| compound | case | functional | remark | result |
|---|---|---|---|---|
| amorphous SiO2 with 4.1 Si-CH3 per nm² | etch step (*O)2Si(CH3)2 + H2O(g) → (*O)2Si(CH3)(OH) + CH4(g) (H2O replacing CH3), at the Si that starts bonded to O at 1.64, O at 1.65, C at 1.84 and C at 1.85 Å, whose 1.85 Å bond breaks, 1.45 nm² cell | HSE06-D3(BJ)//r²SCAN+rVV10 | r2SCAN+rVV10 missed its lab check on barriers; may include the release of crowding strain; one patch of a glass that a learned potential made; one site of one small amorphous model | activation barrier (from the adsorbed state) 2.30 eV; transition-state energy (relative to the separated reactants) 1.95 eV; reverse barrier (from the adsorbed products) 3.36 eV |
| Si(100)-2×1 with both atoms of every dimer capped by a single H | reaction Si-H* + MgCp2 → Si-Mg(C5H5)* + CpH (ligand exchange on a hydrogen-ended surface), 1.18 nm² cell | HSE06-D3(BJ)//r²SCAN+rVV10 | not checked against measurements | activation barrier (from the adsorbed state) 1.31 eV; transition-state energy (relative to the separated reactants) 0.69 eV; reverse barrier (from the adsorbed products) 0.68 eV; overall barrier (largest rise from any state to a later one, desorption included) 1.31 eV |